With DFT-r2SCAN, we obtain for orthorhombic O4 Si1 Ti1 [Pmn2₁] a directionally averaged hole effective mass (harmonic mean) of 1.683 m₀.
Calculations on tetragonal Nb1 O4 V1 [I4̄m2] with DFT-PBE yield an enthalpy of formation of -2.47 eV/atom.
Calculations on trigonal N8 Nb5 Ta3 [P3m1] (+3% biaxial strain parallel to (0001)) with DFT-r2SCAN yield a density of states N(E) averaged over approximately E_F ± 0.4 eV of 0.095 states/eV per atom, a ΔE vs. the undeformed cell of 44.94 meV per atom and a half-trace of the in-plane stress tensor (compression negative) of 21.11 GPa.
Calculations on orthorhombic Si2 Ti1 Zr1 [Pmmm] with DFT-PBEsol (remark: doubtful: the k-mesh, or the interpolation on it, may be too coarse) yield a density of states N(E) averaged over approximately E_F ± 0.2 eV of 0.509 states/eV per atom and an average Fermi velocity of 4.670 10⁵ m/s.
Calculations on Zr2NP [R-3m] with PET-OMat-S (machine-learned potential) yield a wavenumber of the lowest-lying optical phonon at the Brillouin zone centre (negative if imaginary) of 147.6 cm^-1.
Calculations on orthorhombic Ag5 Cl2 P1 S4 [Amm2] with GLLB-SC yield an electron effective mass of 0.25 m₀.
With DFT-PBEsol, we obtain for monoclinic Fe3 Lu2 Ru3 Si4 [P2/m] (at the lattice parameters of La₂Ru₃Fe₃Si₄) a theoretical E_gap of 0.00 eV.
Calculations on rhombohedral Ge1 O6 Si1 Sn2 [R3] with DFT-PBE yield an electron effective mass of 0.89 m₀.
In the lab, unstrained ErSi2 (P6/mmm) shows a density of 7.31 g/cm³ (X-ray density). In the lab, unstrained ErSi2 (hexagonal, P6/mmm) shows a = 3.78 Å. Calculations on hexagonal ErSi₂ (uniaxial strain ∥ [0001]: +1%) with DFT-PBEsol yield a cell parameter a of 4.006 Å, a c-axis length of 3.841 Å, a density of 6.950 g/cm³, a mean nearest-neighbor separation of 2.544 Å, a minimum distance from Si to its nearest neighbors of 2.313 Å and a longest Si bond length in the first coordination shell of 2.313 Å.
Calculations on MoSi2 [Fm-3m] with PET-OMAD-S (machine-learned potential) yield a total-energy difference E − E_P6222 of 794.0 meV per atom.
Calculations on half-Heusler YPdBi [F4̄3m] with SevenNet-0 (machine-learned potential) (remark: without LO-TO splitting) yield a highest Γ-point phonon frequency of 121 cm^-1.
With PET-OMAD-S+D3(BJ) (machine-learned potential), we obtain for In2GaAl3N6 [P3m1] an elastic constant C44 of 134.7 GPa, a Poisson's ratio ν_H in the Hill approximation of 0.229, a speed of sound (longitudinal, polycrystalline) of 8.095 km/s, a transverse sound velocity v_t of the polycrystalline aggregate of 4.801 km/s and an elastic-constant Debye temperature T_D of 743.4 K.